AlGeSiO6 (P2), +1.6% biaxial strain in the (001) plane, other dimensions held by PET-OMAD-S (machine-learned potential) => strain energy 5.066 meV per atom, mean in-plane stress (negative in compression) 3.113 GPa
KNaAl$_{2}$Te$_{4}$ (I422), +1.5% uniaxial strain parallel to [001] by r2SCAN => strain energy 1.478 meV per atom, σ$_{uniaxial}$ (tensile > 0) 1.012 GPa
In4NP2Sb (P-4m2), +4.5% shear strain between [001] and [100] by r2SCAN => strain energy 5.805 meV per atom, stress in shear 1.666 GPa
Sn (Imma), biaxially strained by -1.5% in the (001) plane by GFN1-xTB (tight binding) (remark: doubtful) => strain energy 8.684 meV per atom, mean in-plane stress (negative in compression) -4.378 GPa
Al3P2As (P3m1), +2.4% biaxial strain in the (0001) plane by SevenNet-0 (machine-learned potential) => strain energy 12.04 meV per atom, mean in-plane stress (negative in compression) 3.669 GPa
GaAl$_{2}$P$_{2}$As (Cm), biaxially strained by +1% in the (001) plane by PBE => strain energy 2.265 meV per atom, mean in-plane stress (negative in compression) 1.688 GPa
ZrTi$_{6}$N$_{7}$ (R-3m), +1.5% [1-100] uniaxial strain, lateral dimensions fixed by PET-OMAD-S (machine-learned potential) => strain energy 3.122 meV per atom, σ$_{uniaxial}$ (tensile > 0) 6.687 GPa
HfZrN$_{2}$ (P4/nmm), (110)-plane biaxial strain: -3.6%, cell clamped out of plane by PET-MAD-S 1.6 (machine-learned potential) => strain energy 63.56 meV per atom, mean in-plane stress (negative in compression) -26.51 GPa
CdTe (P6422), -1% uniaxial strain along [0001] by Stillinger-Weber (force field) => strain energy 0.257 meV per atom, σ$_{uniaxial}$ (tensile > 0) -0.249 GPa
La$_{2}$TaSbO$_{8}$ (Cm), biaxially strained by +2% in the (010) plane by HSE06+D3(BJ) (remark: doubtful: it includes the strain energy of another functional's geometry) => strain energy 13.19 meV per atom
Cd$_{2}$SeTe (R3m), biaxially strained by +1.5% in the (0001) plane by PET-OMat-S (machine-learned potential) => strain energy 3.223 meV per atom, mean in-plane stress (negative in compression) 1.028 GPa
SnGe$_{3}$Si$_{2}$N$_{8}$ (Pm), -1.6% uniaxial strain parallel to [010] by PBEsol => strain energy 3.847 meV per atom, σ$_{uniaxial}$ (tensile > 0) -6.170 GPa